DFT-r2SCAN run on Fe2Pd7Pt2 (P-1) finished: partial DOS of Fe 3d states at E_F per eV and Fe atom = 0.60, partial DOS of Pd 4d states at E_F per eV and Pd atom = 0.53, partial DOS of Pt 5d states at E_F per eV and Pt atom = 0.53
DFT-r2SCAN run on Mn2 Rh1 Ru1 (No. 123) finished: partial DOS of Mn 3d states at E_F per eV and Mn atom = 0.28, partial DOS of Ru 4d states at E_F per eV and Ru atom = 0.85, partial DOS of Rh 4d states at E_F per eV and Rh atom = 0.58
DFT-r2SCAN run on Sc2IrPd3Si4 (P-4m2) finished: partial DOS of Sc 3d states at E_F per eV and Sc atom = 0.80, partial DOS of Pd 4d states at E_F per eV and Pd atom = 0.14, partial DOS of Ir 5d states at E_F per eV and Ir atom = 0.34, partial DOS of Si 3p states at E_F per eV and Si atom = 0.25
DFT-r2SCAN run on Al1 Ge6 Pr2 (No. 12) finished: partial DOS of Pr 5d states at E_F per eV and Pr atom = 0.41, partial DOS of Al 3p states at E_F per eV and Al atom = 0.067, partial DOS of Ge 4s states at E_F per eV and Ge atom = 0.044, partial DOS of Ge 4p states at E_F per eV and Ge atom = 0.15
DFT-r2SCAN run on Au2 Eu1 In4 (No. 62) finished: partial DOS of Eu 5d states at E_F per eV and Eu atom = 0.41, partial DOS of Eu 4f states at E_F per eV and Eu atom = 0.47, partial DOS of Au 5d states at E_F per eV and Au atom = 0.069, partial DOS of In 5s states at E_F per eV and In atom = 0.078, partial DOS of In 5p states at E_F per eV and In atom = 0.33
DFT-r2SCAN run on Cu3Au7Al2 (P-1) finished: partial DOS of Cu 3d states at E_F per eV and Cu atom = 0.091, partial DOS of Au 5d states at E_F per eV and Au atom = 0.071, partial DOS of Al 3p states at E_F per eV and Al atom = 0.40
r2SCAN+rVV10 run on La1 Sb1 Zr1 (No. 129) finished: partial DOS of La 5d states at E_F per eV and La atom = 0.60, partial DOS of La 4f states at E_F per eV and La atom = 0.054, partial DOS of Zr 4d states at E_F per eV and Zr atom = 0.80, partial DOS of Sb 5s states at E_F per eV and Sb atom = 0.006, partial DOS of Sb 5p states at E_F per eV and Sb atom = 0.043
DFT-r2SCAN run on As1 Cr5 (No. 12) finished: partial DOS of Cr 3d states at E_F per eV and Cr atom = 0.27, partial DOS of As 4s states at E_F per eV and As atom = 0.043, partial DOS of As 4p states at E_F per eV and As atom = 0.17
DFT-r2SCAN run on Ni5 Pt1 (No. 123) finished: partial DOS of Ni 3d states at E_F per eV and Ni atom = 1.33, partial DOS of Pt 5d states at E_F per eV and Pt atom = 0.63
r2SCAN+rVV10 run on Bi2 La4 N2 P1 (No. 12) finished: partial DOS of La 5d states at E_F per eV and La atom = 0.073, partial DOS of La 4f states at E_F per eV and La atom = 0.040, partial DOS of Bi 6s states at E_F per eV and Bi atom = 0.006, partial DOS of Bi 6p states at E_F per eV and Bi atom = 0.69, partial DOS of P 3p states at E_F per eV and P atom = 0.24, partial DOS of N 2p states at E_F per eV and N atom = 0.10
r2SCAN+rVV10 run on Eu2 I1 P1 (No. 166) finished: partial DOS of Eu 5d states at E_F per eV and Eu atom = 0.052, partial DOS of Eu 4f states at E_F per eV and Eu atom = 0.73, partial DOS of P 3p states at E_F per eV and P atom = 0.043, partial DOS of I 5p states at E_F per eV and I atom = 0.016
DFT-r2SCAN run on Fe2 Hf1 Zr1 (No. 123) finished: partial DOS of Hf 5d states at E_F per eV and Hf atom = 0.25, partial DOS of Zr 4d states at E_F per eV and Zr atom = 0.25, partial DOS of Fe 3d states at E_F per eV and Fe atom = 0.33
DFT-r2SCAN run on Ni2 Sc3 Zr1 (No. 26) finished: partial DOS of Sc 3d states at E_F per eV and Sc atom = 0.92, partial DOS of Zr 4d states at E_F per eV and Zr atom = 0.99, partial DOS of Ni 3d states at E_F per eV and Ni atom = 0.35
DFT-r2SCAN run on Pd4 Pt1 Y5 (No. 123) finished: partial DOS of Y 4d states at E_F per eV and Y atom = 0.61, partial DOS of Pd 4d states at E_F per eV and Pd atom = 0.17, partial DOS of Pt 5d states at E_F per eV and Pt atom = 0.21
DFT-r2SCAN run on Sn1 V5 (No. 65) finished: partial DOS of V 3d states at E_F per eV and V atom = 1.01, partial DOS of Sn 5s states at E_F per eV and Sn atom = 0.010, partial DOS of Sn 5p states at E_F per eV and Sn atom = 0.091
DFT-r2SCAN run on C1 Co1 Cr2 (No. 62) finished: partial DOS of Cr 3d states at E_F per eV and Cr atom = 0.39, partial DOS of Co 3d states at E_F per eV and Co atom = 0.60, partial DOS of C 2p states at E_F per eV and C atom = 0.10
DFT-r2SCAN run on Ga7 Mg12 Sr2 (No. 147) finished: partial DOS of Sr 4d states at E_F per eV and Sr atom = 0.50, partial DOS of Ga 4s states at E_F per eV and Ga atom = 0.039, partial DOS of Ga 4p states at E_F per eV and Ga atom = 1.04
DFT-r2SCAN run on Ca2 Ga1 Rh1 (No. 11) finished: partial DOS of Ca 3d states at E_F per eV and Ca atom = 0.29, partial DOS of Rh 4d states at E_F per eV and Rh atom = 0.41, partial DOS of Ga 4s states at E_F per eV and Ga atom = 0.032, partial DOS of Ga 4p states at E_F per eV and Ga atom = 0.66
DFT-r2SCAN run on Ru3 Sc1 Sn2 (No. 164) finished: partial DOS of Sc 3d states at E_F per eV and Sc atom = 0.20, partial DOS of Ru 4d states at E_F per eV and Ru atom = 0.38, partial DOS of Sn 5s states at E_F per eV and Sn atom = 0.023, partial DOS of Sn 5p states at E_F per eV and Sn atom = 0.11
DFT-r2SCAN run on Hf2ZrCo3 (Cmmm) finished: partial DOS of Hf 5d states at E_F per eV and Hf atom = 0.48, partial DOS of Zr 4d states at E_F per eV and Zr atom = 0.62, partial DOS of Co 3d states at E_F per eV and Co atom = 0.16
DFT-r2SCAN run on MgRuRhSb (F-43m) finished: partial DOS of Ru 4d states at E_F per eV and Ru atom = 0.75, partial DOS of Rh 4d states at E_F per eV and Rh atom = 0.53, partial DOS of Sb 5s states at E_F per eV and Sb atom = 0.044, partial DOS of Sb 5p states at E_F per eV and Sb atom = 0.20
r2SCAN+U run on Bi1 Mo1 O4 (No. 63) finished: partial DOS of Bi 6s states at E_F per eV and Bi atom = 0.001, partial DOS of Bi 6p states at E_F per eV and Bi atom = 0.023, partial DOS of Mo 4d states at E_F per eV and Mo atom = 0.29, partial DOS of O 2p states at E_F per eV and O atom = 0.049
DFT-r2SCAN run on Ag1 Ca2 Ga4 Pt3 (No. 115) finished: partial DOS of Ca 3d states at E_F per eV and Ca atom = 0.46, partial DOS of Pt 5d states at E_F per eV and Pt atom = 0.32, partial DOS of Ag 4d states at E_F per eV and Ag atom = 0.084, partial DOS of Ga 4s states at E_F per eV and Ga atom = 0.069, partial DOS of Ga 4p states at E_F per eV and Ga atom = 0.57
DFT-r2SCAN run on Ti5Si3 (P63/mcm) finished: partial DOS of Ti 3d states at E_F per eV and Ti atom = 0.70, partial DOS of Si 3p states at E_F per eV and Si atom = 0.052
DFT-r2SCAN run on Cu1 Rh1 Ta1 (No. 40) finished: partial DOS of Ta 5d states at E_F per eV and Ta atom = 0.64, partial DOS of Rh 4d states at E_F per eV and Rh atom = 0.31, partial DOS of Cu 3d states at E_F per eV and Cu atom = 0.071
DFT-r2SCAN run on Co2 Ga1 La1 N1 (No. 63) finished: partial DOS of La 5d states at E_F per eV and La atom = 0.29, partial DOS of La 4f states at E_F per eV and La atom = 0.060, partial DOS of Co 3d states at E_F per eV and Co atom = 0.62, partial DOS of Ga 4s states at E_F per eV and Ga atom = 0.027, partial DOS of Ga 4p states at E_F per eV and Ga atom = 0.19, partial DOS of N 2p states at E_F per eV and N atom = 0.16
DFT-r2SCAN run on Ce1 In5 Ru1 (No. 123) finished: partial DOS of Ce 5d states at E_F per eV and Ce atom = 0.44, partial DOS of Ce 4f states at E_F per eV and Ce atom = 0.69, partial DOS of Ru 4d states at E_F per eV and Ru atom = 0.80, partial DOS of In 5s states at E_F per eV and In atom = 0.030, partial DOS of In 5p states at E_F per eV and In atom = 0.24
DFT-r2SCAN run on B2 Ni1 Ru2 (No. 127) finished: partial DOS of Ni 3d states at E_F per eV and Ni atom = 0.94, partial DOS of Ru 4d states at E_F per eV and Ru atom = 0.92, partial DOS of B 2p states at E_F per eV and B atom = 0.093
DFT-r2SCAN run on As1 Ir4 La2 Sb3 (No. 115) finished: partial DOS of As 4p states at E_F per eV and As atom = 0.19
r2SCAN+rVV10 run on CaLa2Se3 (Immm) finished: partial DOS of Ca 3d states at E_F per eV and Ca atom = 0.21, partial DOS of La 5d states at E_F per eV and La atom = 0.89, partial DOS of La 4f states at E_F per eV and La atom = 0.17, partial DOS of Se 4p states at E_F per eV and Se atom = 0.055
DFT-r2SCAN run on Ag2 Ba8 Pt3 (No. 12) finished: partial DOS of Ba 5d states at E_F per eV and Ba atom = 0.55, partial DOS of Pt 5d states at E_F per eV and Pt atom = 0.045, partial DOS of Ag 4d states at E_F per eV and Ag atom = 0.013
DFT-r2SCAN run on Al6 Ge4 Pt1 Y2 (No. 166) finished: partial DOS of Y 4d states at E_F per eV and Y atom = 0.44, partial DOS of Pt 5d states at E_F per eV and Pt atom = 0.070, partial DOS of Al 3p states at E_F per eV and Al atom = 0.12, partial DOS of Ge 4s states at E_F per eV and Ge atom = 0.019, partial DOS of Ge 4p states at E_F per eV and Ge atom = 0.10